compound  space group  system  theory  surface energy [J/m2]
rutile VO<sub>2</sub>  P4<sub>2</sub>/mnm  (100) surface, film 11.3 angstroms in thickness  DFT-LDA  1.0